At the r2SCAN level, Fe₂Gd₂I (P6₃/mmc) shows a log moment slope with log volume of 0.38 and a hydrostatic bulk modulus of 43.1 GPa. At the r2SCAN+rVV10 with HSE06 band edges level, Fd-3m C(100) on Cmcm Sr3Sn2O7(100) shows a valence offset (film less substrate) of 1.78 eV and a conduction offset (film less substrate) of 2.96 eV.